Computed values

compound	system	theory	remark	Arrhenius parameter E$_a$ for the rate constant from the adsorbed state at 250 °C [eV]	log10 of the rate constant from the adsorbed state in s⁻¹ at 250 °C
monoclinic HfO$_2$($\bar{1}$11) hydroxylated to 2.3 OH/nm² at terminal sites and 2.3 OH/nm² at bridging sites	reaction O-H* + MoCl5 → O-MoCl4* + HCl (with that O pulled off the surface), A = 1.31 nm², P = 10 Pa	transition-state theory on rev-vdW-DF2//r2SCAN+rVV10	this method missed its lab check on sticking probabilities; a lower path may exist; includes a rearrangement of the surface; other bonds change too; with estimated vibrations	1.25	0.9